Crystal	Symmetry	Theory	Mean distance from the S site to its 6 nearest neighbours [Å]
Pb₅SrS₆	C2/m	hybrid DFT (HSE06)	2.992
SnMgLi₂S₄	P2/m	DFT (r2SCAN)	2.624